DFT results

formula; space group; system; method; cleaving energy [J/m2]
SiTe2; P21/c; sheet, 2 layers; HSE06+D3; 0.2